DFT results

Formula, Symmetry, System, Method, Electron affinity [eV], expt.
ZnSiN2, P3m1, "(11-20) surface, 7.6 Å film", revPBE+D3(BJ), 3.91, -
hexagonal Sb2Ge3O9, "P63/m, no. 176", "atomically thin sheet, 1 layer", DFT (LDA), 2.27, -
wurtzite magnesium telluride(10-10) slab, "P63mc, no. 186", 7.9 Å film, HSE06@PBE, 3.05, -
monoclinic PtSnS4, "C2/m, no. 12", "atomically thin sheet, 1 layer", rev-vdW-DF2, 5.08, -
ZrO2, P42/nmc, "(100) surface, 7.2 Å film", optB88-vdW, 2.92, ZrO2 (phase not stated): electron affinity 2.07 eV
orthorhombic GaInS2(100) slab, "Pmn21, no. 31", 5.7 Å film, DFT-PBEsol, 5.00, -
monoclinic VHfO4(001) slab, "P21/c, no. 14", 15.3 Å film, DFT (r2SCAN), 4.30, -
Hg, Im-3m, "(001) surface, 7.6 Å film", r2SCAN+D3(BJ), 3.97, -
Bi5SbTe9, -, "neutral Te vacancy (site 5 of 9) in a sheet, 30-atom cell", HSE06@PBE, 4.18, -
Ge2SeS, Pmc21, "sheet, 1 layer", DFT (LDA), 3.67, -
monoclinic magnesium titanium trioxide(001) slab, "C2/m, no. 12", 11.8 Å film, DFT-PBE, 5.56, -
rhombohedral Ga5P4As(11-20) slab, "R3m, no. 160", 5.8 Å film, DFT-PBEsol, 5.04, -